Mn replacing Si at the (113) twin boundary in C54-phase TiSi₂, Si-site substitution at a distance of 1.4 Å from the boundary plane, 0.72 nm² per solute atom, lattice parameters ordered a < b < c by r2SCAN (remark: not checked against measurements) → segregation energy from a substitutional site in bulk TiSi2 (negative if bound) -0.66 eV